Calculated properties

GeSn3O8 (space group Pmmm); PBE0; calculated band gap 3.44 eV
Hf4W (space group I4/m); LDA (VWN); calculated band gap 0.00 eV
GaAlN2 (space group Cm); DD-r2SCANH; calculated band gap 5.03 eV
tetragonal AcZn2VN4 (space group I-42m), uniaxial [001] strain of -1%; PBEsol; calculated band gap 1.10 eV
tetragonal Ba2ZrGeO6 (space group P4/mmm), lattice fixed to that of Ba2ZrSnO6; LDA; calculated band gap 0.99 eV
rhombohedral Al4AsSb3 (space group R3m), lattice fixed to that of Ga4AsSb3; PBEsol; calculated band gap 0.46 eV
monoclinic K2TiCl2I4 (space group C2/m); PBE0; calculated band gap 2.52 eV
tetragonal Cu2PtIn (space group I4/mmm); HISS+SOC; calculated band gap 0.00 eV
orthorhombic Zr3Mo (space group Immm); HSE06; calculated band gap 0.00 eV
ZrTe2 (space group P63mc), on the lattice of TiTe2; HSE06+D3(BJ); calculated band gap 0.00 eV
K2YO6I (space group Fm-3m); SCAN+rVV10; calculated band gap 2.92 eV
3R-molybdenum ditelluride; B1WC; calculated band gap 1.47 eV [experiment: MoTe2 (2H, P63/mmc): band gap 1.0 eV (bulk, indirect)]
tetragonal CdSiN2 (space group I-42d), under 10 GPa; BEEF-vdW; calculated band gap 2.02 eV
rhombohedral PtNi3 (space group R-3m); HSE12s (remark: doubtful: the cell isn't fully relaxed); calculated band gap 0.00 eV
monoclinic ClI (space group P21/c); HSE06+D3; calculated band gap 2.46 eV
tetragonal TiTaIn2 (space group P4/mmm); HSE06; calculated band gap 0.00 eV